First-principles data

At the r2SCAN level, Cl at the Σ5 (001) twist boundary in face-centred cubic Cu (one solute per 0.64 nm² of boundary area) (remark: only its sign was checked against measurements) shows a Rice-Wang ΔW_sep per solute, no solute migration to a better surface site after cleavage (< 0 embrittling) of -2.74 eV and a solute-induced change in work of separation, without solute migration to a more stable surface site of -0.69 J/m^2.
According to PBEsol, the S_Si substitutional defect at the (103) symmetric [010]-tilt grain boundary in C11b WSi2 (one solute per 1.00 nm² of boundary area) (remark: not checked against measurements) has a change in Griffith work of interfacial separation per solute atom (Rice-Wang, negative if embrittling), solute at the energetically preferred site on either fracture surface of -2.35 eV.
According to r2SCAN, Ag at the Σ3 (112)[1-10] symmetric tilt grain boundary in bcc Mo (one solute atom per 0.73 nm²) (remark: only its sign was checked against measurements) has a change in Griffith work of interfacial separation per solute atom (Rice-Wang, negative if embrittling), solute at the energetically preferred site on either fracture surface of -1.84 eV and a work of separation with solute minus that without, per area (solute at the most stable site of either fracture surface) of -0.40 J/m^2.
According to PBEsol, S substituting for Ti at the coincidence interface of C54 TiSi2(001) with Ti-terminated TiN(111) (a single solute atom per 1.38 nm², 7:19 in-plane cell ratio, misoriented by 4.2°, TiN strained -3.1%/-3.6%, shortest axis taken as a and longest as c) (remark: the same calculation in r2SCAN missed its lab check; an idealized interface, with no sites tried inside the TiN; the host has moments that may be an artifact; the interface was relaxed in a higher electronic state; the conductor would break within itself first) has a Δ(2γ_int) per solute atom in the Rice-Wang model, solute on the TiN fracture surface (negative = embrittling) of -2.90 eV.
At the PBEsol level, silicon at the commensurate interface between Cu(111) and the Ta-terminated (0001) surface of trigonal Ta2N (A = 0.72 nm² per solute, coincidence lattice of 13:9 surface meshes, azimuthal rotation 13.9°, Ta2N strained by -1.2% and -1.2%) (remark: the same calculation in r2SCAN missed its lab check; an idealized interface, with no sites tried inside the Ta2N; the conductor would break within itself first) shows a Rice-Wang strengthening energy per solute atom (positive = strengthening, negative = embrittling), solute remaining on the Cu surface of 0.04 eV.
At the r2SCAN level, interstitial C at the Σ7 (321)[-111] symmetric tilt grain boundary in CsCl-type NiAl (one solute per 0.92 nm² of boundary area) (remark: not checked against measurements) shows a change in Griffith work of interfacial separation per solute atom (Rice-Wang, negative if embrittling), solute at the energetically preferred site on either fracture surface of 0.20 eV, a work of separation with solute minus that without, per area (solute at the most stable site of either fracture surface) of 0.03 J/m^2 and a segregation energy at the free surface for the solute in its preferred site on either fracture surface, zero at an interstitial site in bulk NiAl (negative = segregates) of -1.63 eV.
At the RPBE level, C segregated to the coincidence interface between Ru(0001) and Si-terminated 3C-SiC(111) (A = 0.76 nm² per solute, coincidence lattice of 4:3 surface meshes, azimuthal rotation 30°, SiC strained by 1.4% and 1.4%) (remark: the same calculation in r2SCAN missed its lab check; an idealized interface, with no sites tried inside the SiC; includes a transfer of charge that parted faces wouldn't have) shows a Δ(2γ_int) per solute atom in the Rice-Wang model, solute on the SiC fracture surface (negative = embrittling) of -0.37 eV.
At the PBEsol level, the Si-terminated CoSi2(111)/Ru(0001) coincidence interface containing interstitial B (1 solute per 0.86 nm², 7:13 surface unit cell match, twist angle 5.2°, Ru strain 2% and 2%) (remark: the same calculation in r2SCAN missed its lab check; an idealized interface, with no sites tried inside the Ru; the conductor would break within itself first) shows a Δ(2γ_int) per solute atom in the Rice-Wang model, solute on the CoSi2 fracture surface (negative = embrittling) of 0.80 eV.
According to PBEsol, interstitial C at the coincidence interface of C54 TiSi2(001) with Ta-terminated WC-type TaN(0001) (one solute atom per 1.38 nm², matched at 7:19 surface cells, rotated by 4.2°, TaN strained by -1.2% and -1.8%, with a the shortest axis and c the longest) (remark: the same calculation in r2SCAN missed its lab check; an idealized interface, with no sites tried inside the TaN; the conductor would break within itself first) has a Δ(2γ_int) per solute atom in the Rice-Wang model, solute on the TaN fracture surface (negative = embrittling) of 0.19 eV.
At the r2SCAN level, interstitial H at the Al3Sc(111)/N-terminated TiN(111) coincidence interface (A = 0.87 nm² per solute, coincidence lattice of 1:4 surface meshes, azimuthal rotation 0°, TiN strained by -3.4% and -3.4%) (remark: this method missed its lab check; an idealized interface, with no sites tried inside the TiN; the conductor would break within itself first) shows a Δ(2γ_int) per solute atom in the Rice-Wang model, solute on the Al3Sc fracture surface (negative = embrittling) of -0.36 eV and a solute-induced change in the work of separation per unit area, with the solute left on the Al3Sc fracture surface of -0.07 J/m^2.
At the r2SCAN level, B at the [1-210](20-21) STGB in hcp Ru (tilt axis [1-210], boundary plane (20-21)) (one solute per 0.72 nm² of boundary area) (remark: only its sign was checked against measurements; the host has moments that may be an artifact) shows a change in Griffith work of interfacial separation per solute atom (Rice-Wang, negative if embrittling), solute at the energetically preferred site on either fracture surface of -0.59 eV and a work of separation with solute minus that without, per area (solute at the most stable site of either fracture surface) of -0.13 J/m^2.
At the r2SCAN level, interstitial N at the Σ5 (210)[001] STGB in CaF2-type NiSi2 (one solute per 1.30 nm² of boundary area) (remark: not checked against measurements; the cut leaves faces that lie above the crystal's plain ones) shows a change in Griffith work of interfacial separation per solute atom (Rice-Wang, negative if embrittling), solute at the energetically preferred site on either fracture surface of -0.06 eV, a work of separation with solute minus that without, per area (solute at the most stable site of either fracture surface) of -0.01 J/m^2 and a segregation energy at the free surface for the solute in its preferred site on either fracture surface, zero at an interstitial site in bulk NiSi2 (negative = segregates) of -2.76 eV.